Pb4CdMgS2Se4 (space group No. 8) was studied in HSE06, where its calculated band-gap energy equals 1.71 eV.
Within HSE06, NaMgCuSe2 (space group P2/c) is found to have a calculated band-gap energy of 3.13 eV.
Within r2SCAN, ordered Ba2Zn0.5Cd0.5 (space group No. 10) is found to have a calculated band-gap energy of 0.00 eV.
Ta6Zn2AlIn3 (space group I4mm) was studied in LDA, where its calculated band-gap energy equals 0.00 eV.
Within WC, TlCr2 (space group No. 139) is found to have a calculated band-gap energy of 0.00 eV.
ordered Si0.5Ge0.5 (space group No. 187) (shear strain of +1.2% between the [0001] and [11-20] directions) was studied in r2SCAN, where its calculated band-gap energy equals 0.64 eV. Experimentally, Si0.5Ge0.5 (alloy, amorphous) has an optical gap of 1.43 eV (film, hydrogenated a-Si,Ge:H, about 50 at.% Ge, magnetron sputtered, Tauc plot).
Within HSE06, D019 Ir3W (space group No. 194) is found to have a calculated band-gap energy of 0.00 eV.
Zn3Mg2S3Te2 (space group No. 160) was studied in revPBE0, where its calculated band-gap energy equals 1.99 eV.
Within LDA+SOC, CsRbThPbS4 (space group P2/m) is found to have a calculated band-gap energy of 1.78 eV.
PbGe3Si (space group No. 44) (-3% uniaxial strain parallel to [010]) was studied in HSE06, where its calculated band-gap energy equals 0.00 eV.
Ti2ZnGa3 (space group R-3m) was studied in HSE06, where its calculated band-gap energy equals 0.00 eV.
CaZnGa2Al (space group I-4m2) (-1.5% biaxial strain in the (001) plane) was studied in HSE06, where its calculated band-gap energy equals 0.00 eV.
RbKS5 (space group Cm) was studied in PBEsol, where its calculated band-gap energy equals 1.47 eV.
Within r2SCAN, Al2B4N5As (space group R3) is found to have a calculated band-gap energy of 3.74 eV.
ordered Mg0.5Cd0.5O (space group No. 166) ((0001) in-plane biaxial strain of +2%) was studied in HSE06, where its calculated band-gap energy equals 2.75 eV.
AlZn2Y4In (space group No. 166) was studied in r2SCAN, where its calculated band-gap energy equals 0.00 eV.